Calculated properties

adsorbate-free Ru(0001) against model SiOCH (methylated a-SiO$_{2}$, 2.8 Si-bound CH$_{3}$ and 1.4 OH per square nanometre), initial uptake of (1,3-cyclohexadiene)(p-cymene)ruthenium after the inhibitor acetylacetone (enol) (100 Pa; a full layer wherever it stays), precursor partial pressure 10 Pa | transition-state theory on rev-vdW-DF2//r2SCAN+rVV10 (no better than guessing on published processes) (remark: this method missed its lab check on sticking probabilities; first steps on ideal surfaces, not a film's selectivity; one patch of a glass that a learned potential made; the limits are for a further step that takes 1 s or no time; the slab may have a lower form; this approach missed its lab check on selectivity; uptake on Ru(0001) is rough; uptake on SiOCH may be too low) | lower estimate of log10 of the relative uptake rate, Ru(0001) vs. SiOCH, at T = 150 °C: -8.6 | lower estimate of log10 of the relative uptake rate, Ru(0001) vs. SiOCH, at T = 250 °C: -6.9 | lower estimate of log10 of the relative uptake rate, Ru(0001) vs. SiOCH, at T = 350 °C: -5.7 | orders of magnitude by which uptake on Ru(0001) is faster than on SiOCH at 150 °C, upper limit: -2.3 | orders of magnitude by which uptake on Ru(0001) is faster than on SiOCH at 250 °C, upper limit: 0.7 | orders of magnitude by which uptake on Ru(0001) is faster than on SiOCH at 350 °C, upper limit: 2.8